Relaxed structures from a DFT study of the Ga vacancy at the P core of the Lomer edge dislocation in GaP (F-43m)

They can include metastable forms and reference structures, such as a clean host or a free molecule. Learned potentials proposed many of the starting structures, and made any amorphous part.

The defect in the dipole's cell (Ga279P280, charge -3), relaxed in r2SCAN:
559
Lattice="19.1433 -19.3605 -1.9294 19.1434 19.3605 1.9258 0 0 15.4207" pbc="T T T"
Ga 19.139 -17.297 -0.002
P 17.333 -15.869 -0.002
P 21.169 -15.922 -0.003
Ga 19.648 -11.774 -0.002
Ga 23.488 -11.806 -0.002
Ga 15.895 -11.678 -0.002
Ga 12.135 -11.537 -0.002
P 25.488 -10.459 -0.002
P 21.589 -10.39 -0.002
P 10.201 -10.266 -0.001
P 14.064 -10.271 -0.002
P 17.812 -10.341 -0.002
Ga 8.293 -6.424 -0.001
Ga 12.118 -6.422 -0.001
Ga 15.871 -6.315 -0.002
Ga 19.599 -6.221 -0.002
Ga 23.463 -6.199 -0.001
Ga 27.382 -6.117 -0.003
Ga 31.308 -6.119 -0.003
P 10.205 -5.164 -0.001
P 6.458 -5.027 -0.001
P 13.954 -5.027 -0.001
P 17.658 -4.845 -0.002
P 21.475 -4.828 -0.001
P 25.363 -4.764 0.002
P 33.337 -4.771 -0.002
P 29.347 -4.653 0
Ga 8.996 -1.191 -0.001
Ga 11.419 -1.191 -0.001
Ga 5.318 -0.793 0
Ga 15.1 -0.791 -0.001
Ga 1.456 -0.714 0.001
Ga 18.967 -0.709 0
Ga 35.847 -0.662 -0.001
Ga 22.879 -0.642 0.005
Ga 26.892 -0.476 -0.018
Ga 31.863 -0.542 -0.006
P 28.196 1.427 0.147
P 18.778 -18.65 1.925
Ga 21.385 -14.554 1.924
Ga 17.564 -14.51 1.922
P 23.4 -13.204 1.925
P 19.532 -13.142 1.925
P 15.817 -13.002 1.924
Ga 10.204 -8.981 1.922
Ga 14.06 -8.981 1.924
Ga 17.82 -9 1.925
Ga 21.599 -8.997 1.925
Ga 25.485 -9.022 1.925
Ga 29.347 -9.031 1.925
P 8.271 -7.71 1.926
P 12.137 -7.709 1.926
P 15.941 -7.631 1.926
P 19.688 -7.593 1.925
P 23.531 -7.613 1.925
P 27.416 -7.564 1.925
Ga 10.207 -3.885 1.926
Ga 6.575 -3.72 1.926
Ga 13.841 -3.718 1.926
Ga 17.476 -3.484 1.925
Ga 21.311 -3.442 1.925
Ga 33.447 -3.359 1.924
Ga 25.268 -3.337 1.925
Ga 29.318 -3.193 1.925
P 8.45 -2.43 1.926
P 11.963 -2.431 1.927
P 4.914 -2.132 1.927
P 15.501 -2.132 1.926
P 19.295 -2.068 1.926
P 23.164 -2.028 1.925
P 35.545 -2.035 1.924
P 27.173 -1.889 1.925
P 31.533 -1.92 1.924
Ga 7.852 1.832 1.927
Ga 12.561 1.831 1.926
Ga 3.871 2.013 1.927
Ga 16.541 2.017 1.926
Ga 20.429 2.077 1.926
Ga 34.46 2.132 1.924
Ga 24.336 2.223 1.926
Ga 30.856 2.617 1.925
P 10.203 2.982 1.926
P 5.981 3.328 1.927
P 14.426 3.329 1.926
P 18.381 3.441 1.926
P 22.228 3.496 1.926
P 26.084 3.652 1.925
P 32.86 3.759 1.924
P 28.981 3.873 1.924
Ga 8.265 7.416 1.927
Ga 12.144 7.415 1.926
Ga 16.065 7.555 1.926
Ga 19.906 7.585 1.926
Ga 23.654 7.667 1.925
Ga 27.411 7.813 1.925
P 10.204 8.879 1.927
P 14.063 8.902 1.927
P 17.964 8.971 1.926
P 21.742 9.019 1.925
P 25.484 9.087 1.925
Ga 23.684 13.042 1.925
Ga 19.959 13.134 1.926
Ga 16.095 13.154 1.926
P 18.083 14.53 1.926
P 21.898 14.515 1.925
P 28.197 1.426 3.702
Ga 25.678 5.016 3.73
Ga 29.329 5.25 3.705
Ga 15.893 -11.679 3.849
Ga 12.123 -11.542 3.83
P 14.057 -10.277 3.849
P 25.363 -4.764 3.848
P 29.347 -4.653 3.849
Ga 35.847 -0.662 3.848
Ga 22.879 -0.642 3.845
P 20.786 0.714 3.849
P 24.691 0.795 3.839
P 34.028 0.781 3.849
Ga 21.994 4.854 3.837
Ga 33.012 5.084 3.837
P 23.749 6.348 3.847
P 27.424 6.54 3.848
P 31.237 6.535 3.839
Ga 25.49 10.375 3.849
Ga 19.152 -17.302 3.852
P 17.351 -15.87 3.851
P 21.176 -15.922 3.852
Ga 19.647 -11.774 3.852
Ga 23.488 -11.806 3.852
P 25.488 -10.459 3.852
P 21.588 -10.39 3.852
P 10.2 -10.263 3.852
P 17.81 -10.341 3.853
Ga 8.293 -6.423 3.853
Ga 12.118 -6.421 3.853
Ga 15.871 -6.315 3.853
Ga 19.599 -6.221 3.852
Ga 23.463 -6.199 3.851
Ga 27.382 -6.117 3.852
Ga 31.308 -6.118 3.852
P 10.205 -5.163 3.854
P 6.458 -5.027 3.854
P 13.954 -5.027 3.854
P 17.659 -4.845 3.853
P 21.475 -4.828 3.852
P 33.337 -4.771 3.851
Ga 8.996 -1.191 3.853
Ga 11.419 -1.191 3.854
Ga 5.318 -0.793 3.854
Ga 15.1 -0.792 3.853
Ga 1.456 -0.714 3.854
Ga 18.967 -0.709 3.851
Ga 26.893 -0.477 3.868
Ga 31.863 -0.542 3.854
P 7.422 0.512 3.854
P 12.992 0.512 3.853
P 3.514 0.663 3.855
P 16.902 0.665 3.852
P 30.416 1.286 3.852
Ga 10.205 4.45 3.854
Ga 6.145 4.713 3.854
Ga 14.266 4.714 3.853
Ga 18.171 4.809 3.85
P 8.243 5.967 3.854
P 12.165 5.967 3.854
P 16.152 6.158 3.854
P 20.02 6.222 3.854
Ga 14.067 10.337 3.854
Ga 17.956 10.36 3.853
Ga 21.735 10.354 3.852
P 16.023 11.746 3.854
P 23.612 11.73 3.853
P 12.136 11.796 3.854
P 19.867 11.766 3.854
Ga 18.257 15.909 3.853
Ga 22.085 15.873 3.853
P 20.266 17.292 3.853
Ga 27.71 2.524 5.696
Ga 30.966 2.566 5.745
P 25.784 3.78 5.749
P 29.33 4.125 5.743
P 18.777 -18.65 5.78
Ga 21.387 -14.554 5.78
Ga 17.568 -14.511 5.778
P 23.4 -13.204 5.78
P 19.534 -13.142 5.78
P 15.823 -12.999 5.78
Ga 10.204 -8.978 5.777
Ga 14.059 -8.983 5.775
Ga 17.819 -9.001 5.78
Ga 21.598 -8.998 5.779
Ga 25.484 -9.024 5.779
Ga 29.347 -9.033 5.78
P 8.271 -7.709 5.781
P 12.137 -7.709 5.781
P 15.939 -7.633 5.779
P 19.687 -7.594 5.78
P 23.53 -7.614 5.778
P 27.415 -7.567 5.778
Ga 10.206 -3.885 5.781
Ga 6.575 -3.72 5.781
Ga 13.84 -3.718 5.781
Ga 17.475 -3.485 5.78
Ga 21.306 -3.446 5.778
Ga 25.248 -3.362 5.779
Ga 33.454 -3.368 5.779
Ga 29.332 -3.219 5.785
P 8.45 -2.43 5.781
P 11.963 -2.431 5.782
P 4.914 -2.132 5.782
P 15.5 -2.132 5.78
P 19.293 -2.068 5.779
P 23.16 -2.03 5.773
P 35.545 -2.035 5.777
P 27.168 -1.931 5.775
P 31.533 -1.933 5.778
Ga 7.854 1.831 5.782
Ga 12.564 1.83 5.781
Ga 3.876 2.011 5.782
Ga 16.543 2.013 5.779
Ga 20.415 2.062 5.774
Ga 24.218 2.123 5.756
Ga 34.499 2.119 5.771
P 10.205 2.982 5.781
P 5.984 3.328 5.782
P 14.429 3.329 5.781
P 18.383 3.44 5.779
P 22.211 3.494 5.773
P 32.92 3.767 5.774
Ga 8.265 7.416 5.782
Ga 12.144 7.415 5.781
Ga 16.066 7.554 5.781
Ga 19.908 7.585 5.778
Ga 23.661 7.669 5.764
Ga 27.414 7.82 5.754
P 10.204 8.879 5.781
P 14.064 8.902 5.781
P 17.965 8.97 5.782
P 21.746 9.017 5.779
P 25.487 9.089 5.778
Ga 23.684 13.043 5.779
Ga 19.959 13.135 5.781
Ga 16.095 13.155 5.781
P 18.083 14.53 5.781
P 21.898 14.516 5.781
Ga 19.153 -17.303 7.708
P 17.352 -15.87 7.708
P 21.175 -15.922 7.708
Ga 19.648 -11.774 7.708
Ga 23.488 -11.806 7.707
Ga 15.896 -11.678 7.709
Ga 12.135 -11.525 7.709
P 25.488 -10.461 7.707
P 21.588 -10.391 7.707
P 10.202 -10.259 7.709
P 14.066 -10.268 7.709
P 17.812 -10.341 7.708
Ga 8.294 -6.423 7.709
Ga 12.118 -6.422 7.709
Ga 15.869 -6.318 7.708
Ga 19.597 -6.222 7.708
Ga 23.456 -6.208 7.708
Ga 27.379 -6.127 7.708
Ga 31.313 -6.128 7.708
P 10.206 -5.164 7.709
P 6.458 -5.027 7.709
P 13.954 -5.027 7.709
P 17.656 -4.847 7.708
P 21.472 -4.83 7.706
P 25.357 -4.775 7.706
P 33.339 -4.774 7.707
P 29.349 -4.667 7.708
Ga 8.996 -1.191 7.709
Ga 11.419 -1.191 7.709
Ga 5.317 -0.794 7.71
Ga 15.1 -0.793 7.708
Ga 1.456 -0.716 7.709
Ga 18.964 -0.714 7.707
Ga 22.86 -0.667 7.703
Ga 35.848 -0.669 7.705
Ga 26.815 -0.574 7.701
Ga 31.882 -0.571 7.703
P 7.422 0.512 7.709
P 12.992 0.511 7.709
P 3.513 0.663 7.71
P 16.903 0.664 7.708
P 20.784 0.711 7.706
P 24.676 0.786 7.702
P 34.029 0.783 7.704
P 28.222 1.312 7.699
P 30.457 1.302 7.701
Ga 10.206 4.449 7.709
Ga 6.146 4.713 7.709
Ga 14.268 4.713 7.708
Ga 18.173 4.805 7.707
Ga 21.992 4.844 7.701
Ga 25.67 5.069 7.681
Ga 33.023 5.082 7.699
Ga 29.341 5.337 7.679
P 8.244 5.967 7.709
P 12.167 5.966 7.709
P 16.155 6.156 7.708
P 20.023 6.218 7.708
P 23.733 6.361 7.704
P 27.418 6.567 7.703
P 31.269 6.565 7.703
Ga 14.068 10.336 7.709
Ga 17.957 10.36 7.709
Ga 21.737 10.354 7.706
Ga 25.491 10.377 7.703
P 16.024 11.746 7.709
P 23.613 11.73 7.707
P 12.137 11.794 7.708
P 19.868 11.765 7.708
Ga 18.258 15.908 7.708
Ga 22.085 15.873 7.708
P 20.266 17.293 7.707
P 18.777 -18.65 9.636
Ga 21.387 -14.554 9.636
Ga 17.568 -14.511 9.638
P 23.4 -13.204 9.635
P 19.534 -13.142 9.636
P 15.823 -12.999 9.637
Ga 10.204 -8.978 9.641
Ga 14.058 -8.983 9.642
Ga 17.818 -9.001 9.637
Ga 21.596 -9.001 9.635
Ga 25.483 -9.027 9.635
Ga 29.347 -9.036 9.635
P 8.271 -7.709 9.637
P 12.137 -7.709 9.637
P 15.939 -7.633 9.638
P 19.687 -7.594 9.636
P 23.528 -7.618 9.635
P 27.415 -7.571 9.635
Ga 10.206 -3.885 9.637
Ga 6.575 -3.72 9.637
Ga 13.84 -3.719 9.637
Ga 17.473 -3.486 9.635
Ga 21.3 -3.451 9.635
Ga 25.237 -3.373 9.635
Ga 33.458 -3.371 9.635
Ga 29.337 -3.228 9.635
P 8.45 -2.43 9.636
P 11.963 -2.431 9.637
P 4.914 -2.132 9.637
P 15.5 -2.132 9.636
P 19.291 -2.069 9.636
P 23.155 -2.034 9.635
P 35.546 -2.036 9.634
P 27.159 -1.932 9.635
P 31.535 -1.931 9.635
Ga 7.854 1.83 9.637
Ga 12.564 1.83 9.636
Ga 3.876 2.011 9.637
Ga 16.543 2.011 9.636
Ga 20.411 2.057 9.636
Ga 24.202 2.111 9.636
Ga 34.504 2.115 9.634
Ga 27.701 2.564 9.635
Ga 30.981 2.567 9.635
P 10.206 2.982 9.637
P 5.984 3.328 9.637
P 14.43 3.328 9.636
P 18.384 3.439 9.636
P 22.208 3.491 9.636
P 25.765 3.778 9.635
P 32.928 3.77 9.635
P 29.343 4.125 9.635
Ga 8.265 7.415 9.637
Ga 12.146 7.414 9.636
Ga 16.068 7.552 9.636
Ga 19.909 7.582 9.636
Ga 23.658 7.675 9.635
Ga 27.412 7.833 9.635
P 10.205 8.877 9.636
P 14.066 8.9 9.636
P 17.967 8.969 9.636
P 21.744 9.019 9.635
P 25.483 9.094 9.635
Ga 23.685 13.043 9.635
Ga 19.96 13.134 9.636
Ga 16.098 13.151 9.637
P 18.084 14.53 9.636
P 21.898 14.515 9.636
Ga 19.152 -17.302 11.565
P 17.351 -15.87 11.565
P 21.176 -15.922 11.563
Ga 19.647 -11.774 11.565
Ga 23.487 -11.807 11.563
Ga 15.893 -11.679 11.568
Ga 12.123 -11.541 11.587
P 25.488 -10.461 11.563
P 21.587 -10.391 11.564
P 10.2 -10.263 11.566
P 14.057 -10.277 11.569
P 17.81 -10.341 11.564
Ga 8.293 -6.423 11.566
Ga 12.118 -6.421 11.565
Ga 15.871 -6.315 11.564
Ga 19.597 -6.222 11.564
Ga 23.456 -6.208 11.562
Ga 27.379 -6.127 11.562
Ga 31.313 -6.128 11.561
P 10.205 -5.163 11.564
P 6.458 -5.027 11.565
P 13.954 -5.027 11.564
P 17.658 -4.845 11.564
P 21.473 -4.829 11.565
P 25.357 -4.775 11.564
P 33.339 -4.775 11.562
P 29.349 -4.667 11.562
Ga 8.996 -1.191 11.564
Ga 11.419 -1.191 11.565
Ga 5.317 -0.794 11.565
Ga 15.1 -0.793 11.564
Ga 1.456 -0.716 11.566
Ga 18.964 -0.715 11.565
Ga 22.86 -0.667 11.568
Ga 35.848 -0.67 11.564
Ga 26.815 -0.574 11.57
Ga 31.882 -0.571 11.566
P 7.422 0.512 11.565
P 12.992 0.511 11.564
P 3.513 0.663 11.565
P 16.903 0.664 11.564
P 20.784 0.711 11.566
P 24.676 0.786 11.569
P 34.029 0.783 11.564
P 28.222 1.312 11.57
P 30.457 1.302 11.569
Ga 10.206 4.449 11.565
Ga 6.146 4.713 11.565
Ga 14.268 4.713 11.565
Ga 18.173 4.805 11.566
Ga 21.992 4.844 11.571
Ga 25.67 5.069 11.589
Ga 33.023 5.082 11.57
Ga 29.341 5.337 11.59
P 8.244 5.967 11.564
P 12.167 5.966 11.564
P 16.155 6.156 11.564
P 20.023 6.218 11.564
P 23.733 6.361 11.566
P 27.418 6.567 11.567
P 31.269 6.565 11.566
Ga 14.07 10.333 11.564
Ga 17.958 10.359 11.564
Ga 21.737 10.354 11.566
Ga 25.491 10.377 11.568
P 16.025 11.744 11.564
P 23.613 11.73 11.563
P 12.139 11.789 11.564
P 19.869 11.765 11.563
Ga 18.259 15.907 11.564
Ga 22.086 15.873 11.563
P 20.266 17.292 11.563
P 18.778 -18.65 13.492
Ga 21.385 -14.554 13.492
Ga 17.564 -14.51 13.495
P 23.399 -13.204 13.491
P 19.532 -13.142 13.491
P 15.817 -13.002 13.493
Ga 10.204 -8.981 13.496
Ga 14.06 -8.981 13.493
Ga 17.819 -9.001 13.492
Ga 21.598 -8.998 13.491
Ga 25.484 -9.024 13.491
Ga 29.347 -9.033 13.49
P 8.271 -7.71 13.492
P 12.137 -7.709 13.492
P 15.941 -7.631 13.491
P 19.688 -7.594 13.491
P 23.53 -7.613 13.492
P 27.415 -7.567 13.492
Ga 10.206 -3.885 13.492
Ga 6.574 -3.72 13.492
Ga 13.84 -3.718 13.492
Ga 17.475 -3.484 13.492
Ga 21.306 -3.446 13.493
Ga 25.248 -3.361 13.491
Ga 33.454 -3.368 13.49
Ga 29.332 -3.219 13.484
P 8.45 -2.43 13.492
P 11.963 -2.431 13.492
P 4.914 -2.132 13.493
P 15.5 -2.132 13.492
P 19.293 -2.067 13.493
P 23.16 -2.03 13.498
P 35.545 -2.035 13.492
P 27.169 -1.93 13.496
P 31.533 -1.934 13.491
Ga 7.854 1.831 13.492
Ga 12.564 1.83 13.492
Ga 3.876 2.011 13.493
Ga 16.543 2.013 13.493
Ga 20.415 2.062 13.497
Ga 24.218 2.123 13.515
Ga 34.499 2.119 13.497
Ga 30.966 2.566 13.525
P 10.205 2.982 13.492
P 5.984 3.328 13.492
P 14.429 3.329 13.492
P 18.383 3.44 13.493
P 22.211 3.494 13.499
P 25.784 3.78 13.521
P 32.92 3.767 13.496
P 29.33 4.125 13.526
Ga 8.265 7.415 13.492
Ga 12.145 7.414 13.492
Ga 16.067 7.554 13.492
Ga 19.908 7.585 13.494
Ga 23.661 7.668 13.507
Ga 27.414 7.82 13.516
P 10.204 8.878 13.492
P 14.065 8.9 13.492
P 17.966 8.97 13.491
P 21.746 9.017 13.492
P 25.487 9.089 13.493
Ga 23.685 13.043 13.492
Ga 19.96 13.134 13.491
Ga 16.098 13.151 13.491
P 18.084 14.53 13.491
P 21.898 14.516 13.491
Ga 27.71 2.524 13.574
P 7.422 0.513 15.42
P 12.992 0.512 15.42
P 3.514 0.663 15.421
P 16.902 0.665 15.42
P 20.785 0.714 15.423
P 24.691 0.795 15.433
P 34.028 0.781 15.419
P 30.416 1.285 15.418
Ga 10.205 4.45 15.42
Ga 6.145 4.713 15.42
Ga 14.266 4.714 15.42
Ga 18.171 4.809 15.422
Ga 21.994 4.854 15.435
Ga 33.012 5.084 15.433
P 8.243 5.967 15.42
P 12.165 5.967 15.42
P 16.152 6.158 15.419
P 20.02 6.222 15.418
P 23.749 6.348 15.424
P 27.424 6.54 15.423
P 31.237 6.535 15.43
Ga 14.068 10.336 15.42
Ga 17.957 10.36 15.419
Ga 21.735 10.354 15.419
Ga 25.49 10.375 15.422
P 16.023 11.746 15.42
P 23.612 11.73 15.418
P 12.137 11.794 15.421
P 19.867 11.766 15.418
Ga 18.258 15.908 15.42
Ga 22.085 15.873 15.419
P 20.266 17.292 15.419
Ga 25.679 5.016 15.54
Ga 29.329 5.25 15.565
